Calculated properties

* chalcopyrite ZnSnAs2 (I-42d): PET-OMat-S+D3(BJ) (machine-learned potential) (remark: without LO-TO splitting) highest optical phonon frequency at Γ 242 cm^-1
* YCuSnSeS2 (Cc): hybrid DFT (HSE06) calculated band gap E_g 1.92 eV